Relaxed structures from a DFT study of these cases:
- the etch step (*Ge)GeI3 + I2(g) → *GeI + GeI4(g) (I2 breaking the last Ge-Ge back bond; once the site has reacted with 2 HI) on Ge(111), with one H on each top Ge atom
- the etch step I2(g) → I (on its neighbour I) + I (on the site's own Ge), with the surface's Ge-I parted (the first reaction of I2 near the Ge-Ge back bond of (*Ge)GeI3; once the site has reacted with 2 HI) on Ge(111), with one H on each top Ge atom

They can include metastable forms and reference structures, such as a clean host or a free molecule. Learned potentials proposed many of the starting structures, and made any amorphous part.

A slab (Ge54H19I3), relaxed in r2SCAN+rVV10 with the first 27 atoms held:
76
Lattice="11.9997 0 0 -5.9999 10.3921 0 0 0 25" pbc="T T F"
H 0 0 6
H 4 0 6
H 8 0 6
H -2 3.464 6
H 2 3.464 6
H 6 3.464 6
H -4 6.928 6
H 0 6.928 6
H 4 6.928 6
Ge 0 0 7.541
Ge 4 0 7.541
Ge 8 0 7.541
Ge -2 3.464 7.541
Ge 2 3.464 7.541
Ge 6 3.464 7.541
Ge -4 6.928 7.541
Ge 0 6.928 7.541
Ge 4 6.928 7.541
Ge 0 2.309 8.358
Ge 4 2.309 8.358
Ge 8 2.309 8.358
Ge -2 5.773 8.358
Ge 2 5.773 8.358
Ge 6 5.773 8.358
Ge -4 9.237 8.358
Ge 0 9.237 8.358
Ge 4 9.237 8.358
Ge -0.007 2.304 10.79
Ge 8.01 2.303 10.789
Ge 4.003 2.37 10.821
Ge -1.999 5.751 10.793
Ge 2 5.776 10.82
Ge 6.003 5.777 10.82
Ge -3.979 9.23 10.764
Ge -0.014 9.226 10.764
Ge 4.003 9.226 10.798
Ge 2.016 1.15 11.533
Ge 5.99 1.147 11.532
Ge 10.003 1.138 11.621
Ge 0.004 4.606 11.629
Ge 8 4.605 11.629
Ge -1.997 8.062 11.588
Ge 1.978 8.093 11.597
Ge 6.032 8.095 11.595
Ge 4.002 4.699 11.798
Ge 2.01 1.062 13.93
Ge 5.998 1.061 13.929
Ge -1.997 8.03 14.015
Ge 1.896 8.076 14.023
Ge 6.113 8.071 14.02
Ge 10.004 1.109 14.064
Ge 0 4.577 14.073
Ge 8.009 4.573 14.073
Ge 4.006 4.468 14.382
H 4.886 7.249 14.436
H 3.123 7.265 14.451
Ge -3.955 6.886 14.846
Ge -0.036 6.891 14.846
Ge -1.995 10.343 14.771
Ge -5.972 10.362 14.817
Ge 1.98 10.365 14.816
Ge 1.924 3.293 14.857
Ge 6.084 3.291 14.856
Ge 10.006 3.414 14.855
H 4.006 0.003 16.309
H 0.17 0.072 16.341
H 7.843 0.073 16.34
H 1.79 3.043 16.36
H 6.224 3.039 16.359
H 10.008 3.419 16.395
H -3.923 6.945 16.379
H -0.063 6.948 16.379
Ge 4.004 5.83 16.801
I 4.015 8.367 17.301
I 1.99 5.165 18.283
I 6.014 5.153 18.285

A slab (Ge54H19I3), relaxed in r2SCAN+rVV10 with the first 27 atoms held:
76
Lattice="11.9997 0 0 -5.9999 10.3921 0 0 0 25" pbc="T T F"
H 0 0 6
H 4 0 6
H 8 0 6
H -2 3.464 6
H 2 3.464 6
H 6 3.464 6
H -4 6.928 6
H 0 6.928 6
H 4 6.928 6
Ge 0 0 7.541
Ge 4 0 7.541
Ge 8 0 7.541
Ge -2 3.464 7.541
Ge 2 3.464 7.541
Ge 6 3.464 7.541
Ge -4 6.928 7.541
Ge 0 6.928 7.541
Ge 4 6.928 7.541
Ge 0 2.309 8.358
Ge 4 2.309 8.358
Ge 8 2.309 8.358
Ge -2 5.773 8.358
Ge 2 5.773 8.358
Ge 6 5.773 8.358
Ge -4 9.237 8.358
Ge 0 9.237 8.358
Ge 4 9.237 8.358
Ge -0.007 2.299 10.79
Ge 8.009 2.297 10.788
Ge 4.003 2.356 10.847
Ge -1.996 5.77 10.769
Ge 2.006 5.774 10.818
Ge 5.997 5.777 10.815
Ge 0.015 9.246 10.769
Ge 4.002 9.215 10.804
Ge -4.009 9.253 10.764
Ge -2 8.099 11.492
Ge 10.002 1.129 11.615
Ge 2.003 1.158 11.599
Ge 6.002 1.153 11.6
Ge -0.003 4.609 11.586
Ge 8.011 4.61 11.571
Ge 1.987 8.079 11.634
Ge 6.025 8.085 11.625
Ge 4.003 4.691 11.803
Ge -2.007 8.089 13.876
Ge 1.975 1.07 14.027
Ge 6.028 1.072 14.029
Ge -0.028 4.594 14.009
Ge 8.041 4.59 13.987
Ge 10.003 1.092 14.056
Ge 1.89 8.04 14.077
Ge 6.108 8.032 14.064
Ge 4.007 4.413 14.388
H 4.902 7.199 14.522
H 3.086 7.218 14.578
Ge 10.004 3.41 14.812
Ge -3.882 6.892 14.762
Ge -0.126 6.905 14.76
Ge -1.998 10.343 14.794
Ge 1.864 3.339 14.882
Ge 6.153 3.344 14.867
Ge 2.012 10.328 14.863
Ge 5.99 10.319 14.86
H -3.651 6.91 16.273
H -0.378 6.951 16.266
H -1.996 10.258 16.33
H 1.654 3.262 16.399
H 6.399 3.278 16.379
H 9.996 3.452 16.351
H -5.976 10.372 16.396
H 1.986 10.376 16.399
Ge 3.984 5.45 16.839
I 5.86 6.876 17.848
I 1.957 6.593 17.905
I 4.087 3.247 18.218

A slab (Ge54H19I3), relaxed in r2SCAN+rVV10 with the first 27 atoms held:
76
Lattice="11.9997 0 0 -5.9999 10.3921 0 0 0 25" pbc="T T F"
H 0 0 6
H 4 0 6
H 8 0 6
H -2 3.464 6
H 2 3.464 6
H 6 3.464 6
H -4 6.928 6
H 0 6.928 6
H 4 6.928 6
Ge 0 0 7.541
Ge 4 0 7.541
Ge 8 0 7.541
Ge -2 3.464 7.541
Ge 2 3.464 7.541
Ge 6 3.464 7.541
Ge -4 6.928 7.541
Ge 0 6.928 7.541
Ge 4 6.928 7.541
Ge 0 2.309 8.358
Ge 4 2.309 8.358
Ge 8 2.309 8.358
Ge -2 5.773 8.358
Ge 2 5.773 8.358
Ge 6 5.773 8.358
Ge -4 9.237 8.358
Ge 0 9.237 8.358
Ge 4 9.237 8.358
Ge -0.007 2.296 10.79
Ge 8.009 2.297 10.789
Ge 4.002 2.354 10.848
Ge -1.998 5.768 10.768
Ge 2.005 5.773 10.817
Ge 5.997 5.775 10.816
Ge -4.007 9.249 10.765
Ge 0.017 9.246 10.768
Ge 4.003 9.214 10.804
Ge -1.995 8.097 11.49
Ge 10.002 1.129 11.616
Ge 2.002 1.153 11.601
Ge 6.002 1.153 11.6
Ge -0.006 4.608 11.578
Ge 8.01 4.609 11.577
Ge 1.988 8.079 11.632
Ge 6.025 8.081 11.626
Ge 4.002 4.688 11.801
Ge -1.993 8.089 13.873
Ge 1.973 1.06 14.03
Ge 6.029 1.07 14.028
Ge -0.032 4.592 13.998
Ge 8.04 4.591 13.996
Ge 10.002 1.091 14.058
Ge 1.898 8.038 14.075
Ge 6.114 8.025 14.066
Ge 4.003 4.403 14.388
H 4.921 7.179 14.534
H 3.099 7.22 14.567
Ge 10.004 3.409 14.814
Ge -3.868 6.897 14.76
Ge -0.115 6.899 14.761
Ge -1.995 10.34 14.795
Ge 1.854 3.333 14.872
Ge 6.151 3.339 14.874
Ge 2.012 10.326 14.861
Ge 5.986 10.312 14.863
H -3.624 6.931 16.268
H -0.358 6.934 16.27
H -1.993 10.25 16.33
H 1.623 3.266 16.386
H 6.389 3.269 16.388
H -1.996 3.457 16.353
H -5.981 10.36 16.399
H 1.982 10.379 16.398
Ge 3.998 5.414 16.841
I 2.036 6.673 17.895
I 5.963 6.692 17.869
I 4.008 3.193 18.191

A slab (Ge54H19I3), relaxed in r2SCAN+rVV10 with the first 27 atoms held:
76
Lattice="11.9997 0 0 -5.9999 10.3921 0 0 0 30" pbc="T T F"
H 0 0 6
H 4 0 6
H 8 0 6
H -2 3.464 6
H 2 3.464 6
H 6 3.464 6
H -4 6.928 6
H 0 6.928 6
H 4 6.928 6
Ge 0 0 7.541
Ge 4 0 7.541
Ge 8 0 7.541
Ge -2 3.464 7.541
Ge 2 3.464 7.541
Ge 6 3.464 7.541
Ge -4 6.928 7.541
Ge 0 6.928 7.541
Ge 4 6.928 7.541
Ge 0 2.309 8.358
Ge 4 2.309 8.358
Ge 8 2.309 8.358
Ge -2 5.773 8.358
Ge 2 5.773 8.358
Ge 6 5.773 8.358
Ge -4 9.237 8.358
Ge 0 9.237 8.358
Ge 4 9.237 8.358
Ge -0.006 2.295 10.789
Ge 8.008 2.295 10.789
Ge 4.002 2.355 10.848
Ge -1.998 5.766 10.768
Ge 2.008 5.773 10.816
Ge 5.998 5.773 10.817
Ge -4.008 9.25 10.765
Ge 0.018 9.246 10.767
Ge 4.003 9.213 10.805
Ge -1.995 8.096 11.489
Ge 10.002 1.128 11.614
Ge 2.004 1.154 11.603
Ge 6.003 1.153 11.601
Ge -0.003 4.608 11.577
Ge 8.011 4.608 11.579
Ge 1.987 8.078 11.632
Ge 6.025 8.079 11.629
Ge 4.003 4.688 11.804
Ge -1.992 8.089 13.872
Ge 1.975 1.064 14.032
Ge 6.03 1.07 14.029
Ge -0.03 4.592 13.997
Ge 8.042 4.592 13.998
Ge 10.002 1.09 14.056
Ge 1.898 8.037 14.075
Ge 6.114 8.027 14.069
Ge 4.004 4.409 14.392
H 4.916 7.188 14.538
H 3.1 7.22 14.563
Ge 10.007 3.408 14.815
Ge -3.868 6.898 14.764
Ge -0.115 6.898 14.761
Ge -1.995 10.339 14.798
Ge 1.856 3.336 14.874
Ge 6.152 3.34 14.874
Ge 2.013 10.325 14.862
Ge 5.988 10.314 14.861
H -3.618 6.935 16.271
H -0.361 6.933 16.268
H -1.991 10.246 16.333
H 1.622 3.27 16.388
H 6.391 3.27 16.387
H -1.99 3.453 16.354
H -5.979 10.363 16.398
H 1.982 10.376 16.399
Ge 3.997 5.424 16.844
I 2.033 6.69 17.89
I 5.963 6.708 17.867
I 4.007 3.207 18.198

A slab (Ge54H19I5), relaxed in r2SCAN+rVV10 with the first 27 atoms held:
78
Lattice="11.9997 0 0 -5.9999 10.3921 0 0 0 30" pbc="T T F"
H 0 0 6
H 4 0 6
H 8 0 6
H -2 3.464 6
H 2 3.464 6
H 6 3.464 6
H -4 6.928 6
H 0 6.928 6
H 4 6.928 6
Ge 0 0 7.541
Ge 4 0 7.541
Ge 8 0 7.541
Ge -2 3.464 7.541
Ge 2 3.464 7.541
Ge 6 3.464 7.541
Ge -4 6.928 7.541
Ge 0 6.928 7.541
Ge 4 6.928 7.541
Ge 0 2.309 8.358
Ge 4 2.309 8.358
Ge 8 2.309 8.358
Ge -2 5.773 8.358
Ge 2 5.773 8.358
Ge 6 5.773 8.358
Ge -4 9.237 8.358
Ge 0 9.237 8.358
Ge 4 9.237 8.358
Ge -0.01 2.288 10.792
Ge 8.011 2.292 10.793
Ge 4.003 2.352 10.849
Ge -1.999 5.769 10.768
Ge 2.015 5.77 10.81
Ge 5.994 5.776 10.816
Ge -4.009 9.248 10.767
Ge 0.015 9.247 10.765
Ge 4.003 9.217 10.806
Ge -1.996 8.098 11.491
Ge 9.999 1.127 11.642
Ge 2.003 1.152 11.604
Ge 6.003 1.151 11.605
Ge 0.001 4.607 11.556
Ge 8.008 4.608 11.572
Ge 1.987 8.074 11.614
Ge 6.023 8.082 11.63
Ge 4.006 4.683 11.807
Ge -1.992 8.089 13.873
Ge 1.974 1.06 14.034
Ge 6.034 1.061 14.034
Ge -0.001 4.604 13.971
Ge 8.022 4.601 13.993
Ge 1.903 8.027 14.048
Ge 9.995 1.078 14.101
Ge 6.113 8.032 14.072
Ge 4.011 4.406 14.4
H 3.099 7.198 14.532
H 4.921 7.187 14.544
Ge -1.982 3.434 14.751
Ge -3.869 6.903 14.762
Ge -0.109 6.901 14.751
Ge -1.994 10.339 14.799
Ge 1.862 3.332 14.874
Ge 6.154 3.328 14.883
Ge 1.999 10.294 14.878
Ge 5.995 10.313 14.887
H -1.922 3.603 16.312
H -3.619 6.929 16.27
H -0.338 6.923 16.261
H -1.992 10.246 16.334
H 1.606 3.277 16.385
H 6.398 3.268 16.394
H -5.953 10.346 16.422
H 1.924 10.262 16.409
Ge 4.008 5.416 16.846
I 2.066 6.717 17.878
I 5.981 6.672 17.874
I 9.409 2.139 18.01
I 4.01 3.191 18.18
I 8.603 0.341 19.877

A slab (Ge54H19I5), relaxed in r2SCAN+rVV10 with the first 27 atoms held:
78
Lattice="11.9997 0 0 -5.9999 10.3921 0 0 0 30" pbc="T T F"
H 0 0 6
H 4 0 6
H 8 0 6
H -2 3.464 6
H 2 3.464 6
H 6 3.464 6
H -4 6.928 6
H 0 6.928 6
H 4 6.928 6
Ge 0 0 7.541
Ge 4 0 7.541
Ge 8 0 7.541
Ge -2 3.464 7.541
Ge 2 3.464 7.541
Ge 6 3.464 7.541
Ge -4 6.928 7.541
Ge 0 6.928 7.541
Ge 4 6.928 7.541
Ge 0 2.309 8.358
Ge 4 2.309 8.358
Ge 8 2.309 8.358
Ge -2 5.773 8.358
Ge 2 5.773 8.358
Ge 6 5.773 8.358
Ge -4 9.237 8.358
Ge 0 9.237 8.358
Ge 4 9.237 8.358
Ge -0.007 2.293 10.789
Ge 8.007 2.296 10.792
Ge 4.002 2.356 10.849
Ge -2.003 5.771 10.768
Ge 2.011 5.778 10.812
Ge 5.994 5.775 10.818
Ge -4.009 9.249 10.766
Ge 0.015 9.248 10.767
Ge 4.004 9.213 10.805
Ge -1.997 8.099 11.491
Ge 10.001 1.127 11.618
Ge 2.004 1.153 11.603
Ge 6.001 1.152 11.604
Ge -0.003 4.611 11.556
Ge 8.008 4.609 11.583
Ge 1.985 8.082 11.63
Ge 6.025 8.081 11.633
Ge 3.999 4.689 11.802
Ge -1.994 8.09 13.874
Ge 1.974 1.061 14.032
Ge 6.03 1.069 14.034
Ge -0.009 4.606 13.972
Ge 8.022 4.595 14.007
Ge 10.002 1.073 14.065
Ge 1.9 8.04 14.071
Ge 6.115 8.026 14.075
Ge 3.998 4.414 14.388
H 4.92 7.184 14.545
H 3.099 7.215 14.555
Ge 10.019 3.413 14.744
Ge -3.866 6.9 14.771
Ge -0.113 6.903 14.758
Ge -1.995 10.34 14.799
Ge 1.855 3.334 14.866
Ge 6.133 3.337 14.876
Ge 2.007 10.32 14.876
Ge 5.994 10.312 14.874
H -1.89 3.499 16.309
H -3.616 6.934 16.278
H -0.352 6.918 16.266
H -1.995 10.248 16.334
H 1.601 3.281 16.377
H 6.352 3.279 16.388
H -5.977 10.365 16.41
H 1.983 10.355 16.411
Ge 4 5.407 16.844
I 5.987 6.634 17.879
I 2.058 6.703 17.883
I 8.948 2.977 18.236
I 3.992 3.179 18.172
I 7.711 2.453 20.591

A slab (Ge53H19I), relaxed in r2SCAN+rVV10 with the first 27 atoms held:
73
Lattice="11.9997 0 0 -5.9999 10.3921 0 0 0 30" pbc="T T F"
H 0 0 6
H 4 0 6
H 8 0 6
H -2 3.464 6
H 2 3.464 6
H 6 3.464 6
H -4 6.928 6
H 0 6.928 6
H 4 6.928 6
Ge 0 0 7.541
Ge 4 0 7.541
Ge 8 0 7.541
Ge -2 3.464 7.541
Ge 2 3.464 7.541
Ge 6 3.464 7.541
Ge -4 6.928 7.541
Ge 0 6.928 7.541
Ge 4 6.928 7.541
Ge 0 2.309 8.358
Ge 4 2.309 8.358
Ge 8 2.309 8.358
Ge -2 5.773 8.358
Ge 2 5.773 8.358
Ge 6 5.773 8.358
Ge -4 9.237 8.358
Ge 0 9.237 8.358
Ge 4 9.237 8.358
Ge 0 2.295 10.792
Ge 8.003 2.294 10.792
Ge 4.002 2.37 10.844
Ge -1.998 5.753 10.794
Ge 1.995 5.779 10.81
Ge 6.009 5.781 10.809
Ge -3.963 9.245 10.765
Ge -0.029 9.241 10.767
Ge 4.003 9.225 10.787
Ge 2.013 1.15 11.592
Ge 5.993 1.147 11.591
Ge 10.003 1.135 11.61
Ge 0.005 4.599 11.615
Ge 8.001 4.598 11.614
Ge -1.996 8.057 11.609
Ge 1.964 8.102 11.555
Ge 6.047 8.104 11.552
Ge 4.003 4.711 11.775
Ge 1.979 1.033 14.015
Ge 6.022 1.039 14.014
Ge 10.002 1.093 14.049
Ge -1.995 8.008 14.048
Ge 6.104 8.05 13.957
Ge 1.904 8.061 13.961
Ge 0.002 4.559 14.055
Ge 8.007 4.557 14.053
Ge 4.003 4.37 14.331
H 4.858 7.263 14.326
H 3.157 7.296 14.351
Ge 10.006 3.4 14.837
Ge -0.004 6.868 14.832
Ge 8.016 6.864 14.831
Ge -1.997 10.318 14.815
Ge 2.014 10.309 14.822
Ge 5.985 10.298 14.823
Ge 1.906 3.282 14.887
Ge 6.1 3.286 14.886
H 1.808 3.202 16.418
H 6.205 3.204 16.417
H 10.007 3.407 16.378
H 0.016 6.906 16.369
H 8.001 6.903 16.368
H -1.994 10.348 16.356
H 1.988 10.305 16.361
H 6.018 10.296 16.362
I 4 5.851 16.549

A slab (Ge54H19I3), relaxed in r2SCAN+rVV10 with the first 27 atoms held:
76
Lattice="11.9997 0 0 -5.9999 10.3921 0 0 0 32.5" pbc="T T F"
H 0 0 6
H 4 0 6
H 8 0 6
H -2 3.464 6
H 2 3.464 6
H 6 3.464 6
H -4 6.928 6
H 0 6.928 6
H 4 6.928 6
Ge 0 0 7.541
Ge 4 0 7.541
Ge 8 0 7.541
Ge -2 3.464 7.541
Ge 2 3.464 7.541
Ge 6 3.464 7.541
Ge -4 6.928 7.541
Ge 0 6.928 7.541
Ge 4 6.928 7.541
Ge 0 2.309 8.358
Ge 4 2.309 8.358
Ge 8 2.309 8.358
Ge -2 5.773 8.358
Ge 2 5.773 8.358
Ge 6 5.773 8.358
Ge -4 9.237 8.358
Ge 0 9.237 8.358
Ge 4 9.237 8.358
Ge -0.006 2.295 10.789
Ge 8.008 2.295 10.789
Ge 4.002 2.355 10.848
Ge -1.998 5.766 10.768
Ge 2.008 5.773 10.816
Ge 5.998 5.773 10.817
Ge -4.008 9.25 10.765
Ge 0.018 9.246 10.767
Ge 4.003 9.213 10.805
Ge -1.995 8.096 11.489
Ge 10.002 1.128 11.614
Ge 2.004 1.154 11.603
Ge 6.003 1.153 11.601
Ge -0.003 4.608 11.577
Ge 8.011 4.608 11.579
Ge 1.987 8.078 11.632
Ge 6.025 8.079 11.629
Ge 4.003 4.688 11.804
Ge -1.992 8.089 13.872
Ge 1.975 1.064 14.032
Ge 6.03 1.07 14.029
Ge -0.03 4.592 13.997
Ge 8.042 4.592 13.998
Ge 10.002 1.09 14.056
Ge 1.898 8.037 14.075
Ge 6.114 8.027 14.069
Ge 4.004 4.409 14.392
H 4.916 7.188 14.538
H 3.1 7.22 14.563
Ge 10.007 3.408 14.815
Ge -3.868 6.898 14.764
Ge -0.115 6.898 14.761
Ge -1.995 10.339 14.798
Ge 1.857 3.336 14.874
Ge 6.152 3.34 14.874
Ge 2.013 10.325 14.862
Ge 5.988 10.314 14.861
H -3.618 6.935 16.271
H -0.361 6.933 16.268
H -1.991 10.246 16.333
H 1.622 3.27 16.388
H 6.391 3.27 16.387
H -1.99 3.453 16.354
H -5.979 10.363 16.398
H 1.982 10.376 16.399
Ge 3.997 5.424 16.844
I 2.033 6.69 17.89
I 5.963 6.708 17.867
I 4.007 3.207 18.198

A slab (Ge54H19I5), relaxed in r2SCAN+rVV10 with the first 27 atoms held:
78
Lattice="11.9997 0 0 -5.9999 10.3921 0 0 0 32.5" pbc="T T F"
H 0 0 6
H 4 0 6
H 8 0 6
H -2 3.464 6
H 2 3.464 6
H 6 3.464 6
H -4 6.928 6
H 0 6.928 6
H 4 6.928 6
Ge 0 0 7.541
Ge 4 0 7.541
Ge 8 0 7.541
Ge -2 3.464 7.541
Ge 2 3.464 7.541
Ge 6 3.464 7.541
Ge -4 6.928 7.541
Ge 0 6.928 7.541
Ge 4 6.928 7.541
Ge 0 2.309 8.358
Ge 4 2.309 8.358
Ge 8 2.309 8.358
Ge -2 5.773 8.358
Ge 2 5.773 8.358
Ge 6 5.773 8.358
Ge -4 9.237 8.358
Ge 0 9.237 8.358
Ge 4 9.237 8.358
Ge -0.006 2.305 10.786
Ge 8.003 2.298 10.791
Ge 4.015 2.357 10.829
Ge -1.992 5.757 10.786
Ge 1.999 5.776 10.818
Ge 6.002 5.782 10.812
Ge -3.987 9.241 10.759
Ge -0.005 9.228 10.779
Ge 3.999 9.224 10.798
Ge 2.014 1.158 11.544
Ge 5.998 1.142 11.593
Ge 10.002 1.139 11.608
Ge 0.005 4.603 11.626
Ge 8.006 4.61 11.598
Ge -2.009 8.071 11.568
Ge 1.985 8.085 11.627
Ge 6.031 8.098 11.592
Ge 4.001 4.696 11.778
Ge 2.006 1.067 13.945
Ge 6.008 1.059 14.015
Ge 9.999 1.113 14.044
Ge 8.02 4.587 14.027
Ge -2.036 8.046 13.983
Ge 6.083 8.064 14.018
Ge -0.009 4.585 14.068
Ge 1.881 8.07 14.064
Ge 4.004 4.437 14.334
H 4.849 7.235 14.405
H 3.076 7.238 14.553
Ge 9.998 3.416 14.839
Ge -0.094 6.903 14.812
Ge 8.021 6.886 14.832
Ge -2.014 10.337 14.8
Ge 6.012 10.365 14.807
Ge 1.917 3.307 14.869
Ge 6.108 3.336 14.854
Ge 2.016 10.357 14.862
H 0.136 0.092 16.332
H -0.212 6.962 16.331
H -2.065 10.34 16.333
H 7.997 0.037 16.391
H 1.836 3.113 16.389
H 6.278 3.221 16.367
H 9.982 3.425 16.378
H -3.946 6.905 16.368
Ge 3.868 5.742 16.868
I 4.461 8.187 17.423
I 1.597 5.518 18.165
I 0.392 8.918 18.596
I 5.759 1.198 18.653
I 5.414 4.577 18.655

A slab (Ge54H19I5), relaxed in r2SCAN+rVV10 with the first 27 atoms held:
78
Lattice="11.9997 0 0 -5.9999 10.3921 0 0 0 32.5" pbc="T T F"
H 0 0 6
H 4 0 6
H 8 0 6
H -2 3.464 6
H 2 3.464 6
H 6 3.464 6
H -4 6.928 6
H 0 6.928 6
H 4 6.928 6
Ge 0 0 7.541
Ge 4 0 7.541
Ge 8 0 7.541
Ge -2 3.464 7.541
Ge 2 3.464 7.541
Ge 6 3.464 7.541
Ge -4 6.928 7.541
Ge 0 6.928 7.541
Ge 4 6.928 7.541
Ge 0 2.309 8.358
Ge 4 2.309 8.358
Ge 8 2.309 8.358
Ge -2 5.773 8.358
Ge 2 5.773 8.358
Ge 6 5.773 8.358
Ge -4 9.237 8.358
Ge 0 9.237 8.358
Ge 4 9.237 8.358
Ge -0.013 2.301 10.793
Ge 8.012 2.293 10.787
Ge 4.002 2.353 10.836
Ge -1.987 5.766 10.773
Ge 2.005 5.767 10.819
Ge 6 5.776 10.813
Ge 0.007 9.234 10.771
Ge 3.997 9.218 10.805
Ge -4.009 9.251 10.764
Ge -2.01 8.092 11.511
Ge 5.997 1.149 11.576
Ge 10.001 1.129 11.635
Ge 2.003 1.161 11.586
Ge 0.002 4.605 11.613
Ge 8.017 4.608 11.563
Ge 1.986 8.071 11.632
Ge 6.019 8.086 11.616
Ge 4.006 4.686 11.794
Ge -2.033 8.083 13.902
Ge 1.987 1.08 14.007
Ge 6.021 1.061 13.991
Ge -0.02 4.594 14.049
Ge 8.053 4.587 13.976
Ge 9.998 1.091 14.084
Ge 1.878 8.039 14.072
Ge 6.095 8.047 14.052
Ge 4.033 4.403 14.372
H 4.873 7.24 14.513
H 3.061 7.211 14.597
Ge 6.173 3.327 14.84
Ge 10.005 3.41 14.837
Ge -3.921 6.881 14.776
Ge -0.137 6.917 14.774
Ge -1.999 10.349 14.79
Ge 1.99 10.326 14.849
Ge 1.892 3.338 14.903
Ge 6.008 10.336 14.857
H 6.43 3.24 16.346
H -3.76 6.88 16.3
H -0.376 7.004 16.28
H -1.988 10.295 16.327
H 1.743 3.211 16.426
H 9.977 3.466 16.373
H -5.911 10.39 16.388
H 1.876 10.378 16.373
Ge 3.984 5.464 16.874
I 1.812 6.277 17.937
I 5.655 7.225 17.915
I 4.392 3.356 18.337
I 3.839 9.897 18.611
I 8.247 1.711 18.934

A slab (Ge54H19I5), relaxed in r2SCAN+rVV10 with the first 27 atoms held:
78
Lattice="11.9997 0 0 -5.9999 10.3921 0 0 0 32.5" pbc="T T F"
H 0 0 6
H 4 0 6
H 8 0 6
H -2 3.464 6
H 2 3.464 6
H 6 3.464 6
H -4 6.928 6
H 0 6.928 6
H 4 6.928 6
Ge 0 0 7.541
Ge 4 0 7.541
Ge 8 0 7.541
Ge -2 3.464 7.541
Ge 2 3.464 7.541
Ge 6 3.464 7.541
Ge -4 6.928 7.541
Ge 0 6.928 7.541
Ge 4 6.928 7.541
Ge 0 2.309 8.358
Ge 4 2.309 8.358
Ge 8 2.309 8.358
Ge -2 5.773 8.358
Ge 2 5.773 8.358
Ge 6 5.773 8.358
Ge -4 9.237 8.358
Ge 0 9.237 8.358
Ge 4 9.237 8.358
Ge -0.008 2.296 10.79
Ge 8.008 2.294 10.788
Ge 4.002 2.353 10.847
Ge -1.996 5.767 10.77
Ge 2.004 5.771 10.818
Ge 5.998 5.777 10.815
Ge 0.013 9.243 10.77
Ge 4.003 9.214 10.803
Ge -4.007 9.252 10.763
Ge -2.001 8.095 11.494
Ge 10.001 1.127 11.617
Ge 2.002 1.155 11.601
Ge 6.002 1.15 11.602
Ge -0.004 4.605 11.588
Ge 8.011 4.607 11.572
Ge 1.988 8.077 11.631
Ge 6.027 8.085 11.622
Ge 4.003 4.688 11.797
Ge -2.014 8.087 13.878
Ge 1.97 1.061 14.029
Ge 6.024 1.067 14.031
Ge -0.03 4.587 14.013
Ge 8.041 4.587 13.988
Ge 9.999 1.088 14.058
Ge 1.887 8.041 14.073
Ge 6.105 8.025 14.06
Ge 4.005 4.404 14.38
H 4.898 7.184 14.497
H 3.082 7.221 14.579
Ge 10.001 3.404 14.817
Ge -3.888 6.886 14.767
Ge -0.13 6.903 14.753
Ge -2.002 10.339 14.798
Ge 1.864 3.33 14.883
Ge 6.153 3.34 14.866
Ge 2.008 10.326 14.867
Ge 5.984 10.311 14.863
H -3.662 6.904 16.279
H -0.38 6.957 16.26
H -2 10.255 16.334
H 1.666 3.257 16.404
H 6.397 3.273 16.377
H 9.993 3.447 16.355
H -5.98 10.365 16.398
H 1.985 10.366 16.404
Ge 3.99 5.448 16.828
I 5.797 6.96 17.809
I 1.898 6.55 17.894
I 4.116 3.285 18.24
I 2.922 6.662 21.072
I 3.689 6.803 23.668

A slab (Ge54H19I3), relaxed in r2SCAN+rVV10 with the first 27 atoms held:
76
Lattice="11.9997 0 0 -5.9999 10.3921 0 0 0 32.5" pbc="T T F"
H 0 0 6
H 4 0 6
H 8 0 6
H -2 3.464 6
H 2 3.464 6
H 6 3.464 6
H -4 6.928 6
H 0 6.928 6
H 4 6.928 6
Ge 0 0 7.541
Ge 4 0 7.541
Ge 8 0 7.541
Ge -2 3.464 7.541
Ge 2 3.464 7.541
Ge 6 3.464 7.541
Ge -4 6.928 7.541
Ge 0 6.928 7.541
Ge 4 6.928 7.541
Ge 0 2.309 8.358
Ge 4 2.309 8.358
Ge 8 2.309 8.358
Ge -2 5.773 8.358
Ge 2 5.773 8.358
Ge 6 5.773 8.358
Ge -4 9.237 8.358
Ge 0 9.237 8.358
Ge 4 9.237 8.358
Ge -0.007 2.304 10.79
Ge 8.009 2.303 10.789
Ge 4.003 2.37 10.821
Ge -1.999 5.752 10.793
Ge 2 5.776 10.82
Ge 6.003 5.778 10.819
Ge -3.979 9.231 10.763
Ge -0.013 9.226 10.765
Ge 4.003 9.226 10.797
Ge 5.99 1.147 11.532
Ge 2.016 1.151 11.533
Ge 10.003 1.138 11.621
Ge 0.004 4.606 11.629
Ge 8 4.606 11.629
Ge -1.997 8.062 11.588
Ge 1.978 8.093 11.597
Ge 6.033 8.095 11.594
Ge 4.003 4.699 11.798
Ge 2.01 1.062 13.93
Ge 5.999 1.061 13.929
Ge -1.997 8.03 14.015
Ge 1.896 8.075 14.023
Ge 6.113 8.071 14.02
Ge 10.004 1.109 14.064
Ge 0 4.577 14.073
Ge 8.009 4.574 14.072
Ge 4.006 4.469 14.38
H 4.885 7.25 14.434
H 3.123 7.264 14.453
Ge -3.955 6.887 14.846
Ge -0.037 6.891 14.846
Ge -1.995 10.344 14.771
Ge -5.972 10.363 14.817
Ge 1.981 10.365 14.816
Ge 1.924 3.294 14.856
Ge 6.084 3.292 14.855
Ge 10.006 3.414 14.855
H 4.006 0.003 16.31
H 0.171 0.073 16.341
H 7.845 0.072 16.341
H 1.791 3.045 16.36
H 6.224 3.042 16.358
H 10.008 3.42 16.394
H -3.924 6.944 16.379
H -0.064 6.949 16.378
Ge 4.002 5.829 16.8
I 4.018 8.367 17.297
I 6.01 5.149 18.286
I 1.984 5.167 18.28
